Computed values

rev-vdW-DF2 gives a 4-layer stack of MoSe2 in AbA BcB CaC AbA stacking (sites lettered from the bottom, anions in capitals) (remark: not checked against measurements; sensitive to the choice of valence shells) an interlayer binding energy per interface of 22.61 meV Å⁻².
rev-vdW-DF2 predicts that a ZrSSe (Se-Zr-S from the bottom) on ZrSe2 bilayer sliding from AbC AbC to AbC BcA stacking (stacking listed bottom to top, anions in uppercase, layers strained to a common in-plane lattice constant) (remark: not checked against measurements; sensitive to the choice of valence shells) has a layer–layer binding energy Eb in the AbC AbC stacking of 20.80 meV Å⁻², a sliding barrier relative to AbC AbC stacking of 40.47 meV per unit cell, an area-normalised sliding barrier from the AbC AbC stacking of 3.342 meV Å⁻², an energy barrier for sliding out of AbC BcA stacking of 2.20 meV per unit cell and a peak sliding shear stress from the AbC AbC stacking configuration of 587 MPa.
optB86b-vdW gives multilayer WS2 (N = 5) with layer sequence AbA BcB AbA BaB AcA (site letters run upward through the stack, cations lowercase and anions uppercase) (remark: not checked against measurements; this method probably binds layers somewhat too strongly) an interlayer binding energy per interface of 25.18 meV Å⁻².
optB86b-vdW gives multilayer WSe2 (N = 5) with layer sequence AbA BcB AbA CaC AcA (site letters run upward through the stack, cations lowercase and anions uppercase) (remark: not checked against measurements; sensitive to the choice of valence shells) an interlayer binding energy per interface of 24.98 meV Å⁻².
rev-vdW-DF2 predicts that 4-layer InSe with AbbA BccB CbbC BaaB stacking (site letters run upward through the stack, cations lowercase and anions uppercase) (remark: not checked against measurements; sensitive to the choice of valence shells) has an interlayer binding energy per interface of 15.75 meV Å⁻².
DFT (LDA) predicts that a bilayer of ZrSSe (S-Zr-Se from the bottom) on GaSe sliding from AbbA BcA to AbbA CaB stacking (sites lettered from the bottom, anions in capitals, strained to a common lattice) (remark: not checked against measurements; the LDA lacks long-range dispersion) has an interlayer binding energy (in AbbA BcA stacking) of 10.84 meV/Å².